crystal, space group, case, method, remark, result
ferroelectric orthorhombic hafnium oxide, -, "V_O–V_Hf, charge -3, spin 1/2, on the O site with 3 Hf at a mean 2.10 Å, about C1 symmetry, nucleus: O with 4 Hf at 2.07 to 2.25 Å, 5.41 Å from the atom with the most spin", DD-PBE0 on HSE06 geometries, the electron may be partly the host's own, isotropic ¹⁷O hyperfine coupling a -15.8 MHz; axial ¹⁷O hyperfine coupling b (A∥ = a + 2b) -1.98 MHz; quadrupole coupling eQVzz/h of ¹⁷O -1.27 MHz; net spin on the atom (in its Voronoi cell) 0.014 electrons
bare a-Al2O3, -, "reaction Al(OCH3)* + CH3OH(g) → Al(OCH3)2* + H* (on O) at a top Al atom (originally bonded to 3 O), surface unit cell of 1.11 nm²", HSE06-D3(BJ)//r2SCAN+rVV10, not checked against measurements; one patch of a glass that a learned potential made, reaction energy of the ligand's uptake -2.45 eV
h-boron nitride, -, "As_i defect, each chemical potential set to the energy per atom of the pure element", rev-vdW-DF2 with HSE06 band edges, a lower state may be missing; not checked against measurements, formation energy with Fermi level in mid gap 5.47 eV; most stable charge with Fermi level in mid gap 0.00 e
Ti5Si3 (pentatitanium trisilicide), P6_3/mcm, "Au diffusion by exchange with a vacancy, replacing titanium, with a titanium-site vacancy as its partner", optB86b-vdW on r2SCAN geometries, the same calculation in r2SCAN missed its lab check, activation energy of diffusion at a fixed vacancy concentration 2.39 eV
amorphous InGaZnO4 film surface with an areal OH density of 6.9/nm², -, "reaction Ru(tmm)(CO)3 → Ru(tmm)(CO)2* + CO (Ru(tmm)(CO)3 = tricarbonyl(trimethylenemethane)ruthenium) at a full inhibitor layer of (dimethylamino)trimethylsilane (bound by SiMe3(NMe2) + H* → SiC3H9* + C2H7N; 3.4 per nm²), 1.16 nm² surface unit cell", r2SCAN+rVV10, "not checked against measurements; a structure isn't fully relaxed; from a constrained structure, not a true saddle; one patch of a glass that a learned potential made; the slab has a lower form", "transition-state energy (relative to the separated reactants) 3.31 eV; activation barrier (from the adsorbed state) 3.73 eV; shift of the transition-state energy by the inhibitor (inhibited less uninhibited surface, each at its best site) 2.64 eV"
reaction in which aqueous peracetic acid oxidizes the germanium–hydrogen bond of the GeH(SiH3)(OH)-H cluster model for SiGe, -, "oxidation by a one-step mechanism, 1 mol dm⁻³ etchant, 3 explicit water molecules added", r2SCAN-D4/SMD//B3LYP-D4, "this method missed its lab check; B3LYP-D4 and ωB97M-V disagree, so the saddle may be misplaced; ωB97M-V's barriers for Ge and SiGe are far above those from measured etch rates", "Gibbs energy barrier at 25 °C (largest rise from the reactants or any minimum reached first) 57.2 kJ/mol; log10 of the Eyring rate per bond in s⁻¹ (25 °C, 1 mol/L of etchant) 2.8"
"SiO2 (amorphous, ordinary density, from bond switching)", -, "one He atom, single-cell bottleneck in a ring containing 11 silicon and 11 oxygen atoms, center-to-nearest-atom distance 2.53 Å in the pristine glass, closest approach 2.57 Å between He and O", PBE0-D3(BJ) on r2SCAN+rVV10 geometries, the same calculation in r2SCAN+rVV10 missed its lab check on average over such films; the glass is a bond-switching model, "barrier to permeation (highest point of the easiest path through the glass, relative to the free gas) 0.02 eV; barrier to diffusion (highest point of the easiest path through the glass, relative to the lowest site) 0.07 eV"
(0001)-oriented β-Si3N4 with surface concentrations of 6.0 × 10¹⁴ NH2/cm² and 6.0 × 10¹⁴ NH/cm², -, "C atom (in C10H14IrO4; bonded to O and 2 C; one of 4 alike) of the adsorbed product of the step N-H* + Ir(acac)3 → N-Ir(acac)2* + Hacac, surface coverage 0.67 nm⁻²", HSE06 ΔSCF on r2SCAN+rVV10 geometries, "its lab check passed, but had no case like this; the product may have lower forms; less sure, as electrons probably drifted into a level that the hole pulls down", "core-level C 1s binding energy (from the vacuum level of the adsorbate-free surface, calibrated to one measured line) 291.03 eV"
amorphous In-Ga mixed oxide with a molar In-to-Ga ratio of 1:1, -, "In atom (bonded to 5 O; 3.83 Å from the defect) at an O vacancy holding one H (charge +1; as H on metal; the missing O was bonded to 1 In and 2 Ga; nearest metals Ga at 1.7 Å, In at 2.2 Å, Ga at 2.8 Å, In at 3.4 Å and Ga at 3.6 Å)", DFT (r2SCAN), "such values missed their lab check, which had only other elements; a learned potential made the glass; includes a lasting rearrangement of the glass", quadrupole coupling C_Q of ¹¹⁵In -301 MHz; field-gradient asymmetry η 0.35
the reaction BHOC(CH3)(CHC(CH3)(O))* → BOC(CH3)(CHC(CH3)(O))* + H* on Ru(10-15), -, -, rev-vdW-DF2, this method missed its lab check, activation barrier from the adsorbed reactant 0.01 eV
amorphous phase of In-Ga-Zn-O with 2:2:1 cation stoichiometry, -, "O atom (bonded to 1 In and 2 Ga; 3.94 Å from the defect) at interstitial H (charge -1; as a hydroxyl; nearest metals Ga at 2.3 Å, In at 2.4 Å, In at 2.4 Å, Zn at 2.5 Å and Ga at 2.5 Å)", HSE06 on r2SCAN geometries, "such values missed their lab check; a learned potential made the glass; it may ionize in a larger cell; metals trap two of the electrons, and in HSE06 such forms are almost never as stable as charge +1", quadrupole coupling C_Q of ¹⁷O 5.90 MHz
W(110) (clean surface), -, "reaction thiophene → C4H4S* (with its ring open), cell footprint 1.13 nm², gas pressure set to 10 Pa", transition-state theory on optB88-vdW//r2SCAN+rVV10, r2SCAN+rVV10 missed its lab check on sticking probabilities; the saddle may be that of another motion, Arrhenius activation energy of the reaction from the adsorbed state (250 °C) 0.07 eV; log10 of the rate constant of the reaction from the adsorbed state in s⁻¹ (250 °C) 12.1; log10 of the reverse rate constant in s⁻¹ (250 °C) -1.7; log10 of the reaction probability per collision (250 °C) 0.0
reaction Ni(dmap)2* → Ni(dmap)* + dmap* on Ni-terminated δ-Ni2Si(100) (axes b < a < c), -, dmap: 1-dimethylamino-2-propoxide, rev-vdW-DF2, DFT didn't follow the whole path, Ni-O distance in the transition state (breaking bond) 3.12 Å; magnitude of the transition state's imaginary frequency (rigid slab) 34 cm-1; net Bader charge on the adsorbate in the transition state -0.69 e; zero-point correction to the forward barrier -0.07 eV
amorphous In-Ga-Zn oxide (In:Ga:Zn = 1:3:2), -, "Ga atom (with a share of the trapped electrons; neighbours O at 1.84, 1.85 and 1.87 Å; nearest metal In at 2.70 Å; 1.59 Å from the defect) at an O vacancy (charge 0; the missing O was bonded to 2 In and 1 Ga; nearest metals Ga at 1.6 Å, In at 1.7 Å, In at 2.2 Å, Zn at 2.7 Å and Ga at 2.7 Å)", DFT (r2SCAN), such values missed their lab check; a learned potential made the glass, quadrupole coupling C_Q of ⁷¹Ga -7.8 MHz; field-gradient asymmetry η 0.80
the aqueous cleavage of the In-As bond of InCl2(H2O)-AsH2 (a cluster model of InAs) by water, -, "3 further explicit waters, in pure water, hydrolysis", ωB97M-V/SMD//B3LYP-D4, this method missed its lab check; includes the metal's uptake of water; the metal may hold too few waters, "Gibbs energy of the reactant complex relative to the separated reactants (25 °C) 6.6 kJ/mol; Gibbs energy of the first transition state relative to the separated reactants (H transfer, 25 °C) 92.2 kJ/mol; Gibbs energy of the intermediate relative to the separated reactants (with the bond whole and no new group other than water on the metal, 25 °C) 41.7 kJ/mol; Gibbs energy of the second transition state relative to the separated reactants (In-As breaks, 25 °C) 50.5 kJ/mol; Gibbs energy of the product complex relative to the separated reactants (25 °C) 45.6 kJ/mol"
Ge (germanium), -, "V_Ge–Ga_Ge, total spin moment of 1 μB in the -2 charge state and 0 μB in the -3 charge state", DD-r2SCAN, depends on the cell's size; such values missed their lab check, emission width at 0 K (hole capture at charge -3) 0.05 eV
"slab model of the monoclinic HfO2 (-111) surface (P21/c, free-standing, 6 cation layers)", -, "bare, doped with 1 Si for Hf per 44 Å² cell, dopants in the second cation layer", r2SCAN on r2SCAN+rVV10 geometries, not checked against measurements, solution energy (taking up α-cristobalite and giving off monoclinic HfO2) 2.163 eV per Si; change on doping in the vacuum-level step (face near the dopants minus far face) -0.10 eV
Σ57 (227)[1-10] symmetric tilt grain boundary in fcc Rh, -, -, PBEsol + Landauer transport, the same calculation in r2SCAN missed its lab check; may include another fault beside the boundary, specific resistance 0.336 fΩ m²; mean electron reflection probability 44.2 %; Landauer conductance per area 1.316 ×10¹⁵ S/m²
wurtzite AlN with 16.7% Zn and 16.7% Hf on the cation sublattice, -, "unstressed, disorder represented by a single Al32Zn8Hf8N48 quasirandom cell", DFT (r2SCAN), -, static permittivity perpendicular to c (at fixed strain) 9.51; static permittivity along c (at fixed strain) 12.98
reaction MoCp(CO)2(NO)* → Mo(CO)2(NO)* + (Cp)* on Mo(110) precovered with 1.7 (Cp) per nm², -, 1.75 nm² surface supercell, harmonic transition-state theory on RPBE//rev-vdW-DF2, "the barrier may be too high, as the path starts above the reactants' lowest state; may be too fast, as any rise to the separated fragments isn't counted", "log10 of the reaction probability per collision from the gas (300 °C, if the layer doesn't block it) -6.1"
TaC (tantalum carbide), Fm-3m, "(111)-oriented surface, topmost C atom on the C-terminated side of a relaxed 15.5 Å thick (1×1) slab, other side Ta-terminated, cleaved between planes 1.29 Å apart", DFT (r2SCAN), -, outward displacement from the bulk site -0.19 Å; lateral displacement from the bulk site 0.00 Å; Bader charge -1.28 e; shortest C-Ta distance 2.051 Å
"atomic H adsorbed on Si(111), with one H on each top Si atom", -, "coverage 0.87 per nm², reacted: H2 (with H from the surface, unbound)", r2SCAN+rVV10, not checked against measurements; other products may be lower, reactive adsorption energy from the gas (negative if exothermic) -1.20 eV
gas-phase reaction SbI3 + HF → SbFI2 + HI, -, -, ωB97M(2)//PBE0-D3(BJ), not checked against measurements, reaction enthalpy at 298 K 39.6 kJ/mol
"atomic O adsorbed on fluorinated monoclinic ZrO2(-111), with 18.0 F per nm²", -, coverage of 0.75 nm⁻², ωB97M-V//r2SCAN+rVV10, "not checked against measurements; the surface is metastable, as it has a lower form; a bond of the surface opens", adsorption energy (negative if bound) -1.59 eV; adsorption energy (against half a free O2 molecule) 1.08 eV
amorphous Ga-Zn mixed oxide with a molar Ga-to-Zn ratio of 1:2, -, "Zn atom (neighbours O at 1.91, 1.98, 2.00 and 2.04 Å; nearest metal Zn at 2.73 Å; 3.41 Å from the defect) at interstitial H (charge 0; as H on metal; nearest metals Zn at 1.7 Å, Ga at 1.9 Å, Ga at 2.7 Å, Zn at 2.9 Å and Ga at 2.9 Å)", HSE06 on r2SCAN geometries, a learned potential made the glass; the structure isn't a minimum in HSE06; this form is never the stable one in HSE06, net s spin on the atom (in its PAW sphere) -0.001 electrons; net p spin on the atom (in its PAW sphere) -0.001 electrons; net d spin on the atom (in its PAW sphere) 0.003 electrons
wurtzite AlN with 4.17% Li and 4.17% V on the cation sublattice, -, "unstressed, disorder represented by a single Al44Li2V2N48 quasirandom cell", DFT (r2SCAN), -, static permittivity perpendicular to c (at fixed strain) 8.60; static permittivity along c (at fixed strain) 10.60
the gas-phase reaction GaH2(NEt2) → GaH3 + EtN=CHMe, -, -, transition-state theory on CCSD(T)//PBE0-D3(BJ), not checked against measurements, log10 of the high-pressure rate constant in s⁻¹ (200 °C) -2.9; log10 of the high-pressure rate constant in s⁻¹ (300 °C) -0.1; log10 of the high-pressure rate constant in s⁻¹ (400 °C) 1.9
the aqueous oxidation of the Si-Si bond of Si(SiH3)F2-SiH3 (a cluster model of silicon) by HOCl, -, "3 further explicit waters, etchant at 1 mol/L, multistep oxidation", PBE0-D3(BJ)/SMD//B3LYP-D4, this method missed its lab check; the change with temperature is unreliable, "log10 of the Eyring rate per bond in s⁻¹ (80 °C, 1 mol/L of etchant) 4.1"
"B-doped Si3Ge (P-4m2, 3.12% of Ge sites substituted, 3.8×10²⁰ cm⁻³)", -, "ordered-alloy model without spin-orbit coupling, periodic arrangement of neutral dopant atoms, undoped bulk r2SCAN cell dimensions", DFT (r2SCAN), not checked against measurements, shift of the valence band edge on doping (aligned at the host's cores) 0.034 eV; spectral weight kept by the valence band edge 99 %; share of the valence band edge on B 1.1 %; shift of the conduction band edge on doping (aligned at the host's cores) 0.038 eV; spectral weight kept by the conduction band edge 98 %; share of the conduction band edge on B 0.3 %
a free-standing (111) film of 5 cation layers cut from polar orthorhombic (Pca21) Hf0.5Zr0.5O2, -, "polar axis c, Hf and Zr in alternate planes, with 1 × (O replaced by N on the positive face and O replaced by F on the negative face) per 45 Å² cell", r2SCAN+rVV10, the same calculation in HSE06 missed its lab check; the k-mesh can miss a band edge, "ionisation energy (from the bulk band edge, polarization's positive face) 6.90 eV; ionisation energy (from the bulk band edge, polarization's negative face) 7.16 eV"
"clean Si(001)-2×1, strained by +1.5% in its plane", -, "reaction S (adatom) + Si (top layer) → S (top layer) + Si (adatom) (incorporation of an adatom), 2.44 nm² cell", r2SCAN+rVV10, not checked against measurements, incorporation energy (negative if favourable) 0.85 eV
Pb3Sr, Pm-3m, cell and coordinates from the r²SCAN meta-GGA, DFT (r2SCAN), the lattice has imaginary phonons at 295 K in one or more functionals, product ρλ of resistivity and mean free path (constant mean free path) 25.4 ×10⁻¹⁶ Ω m²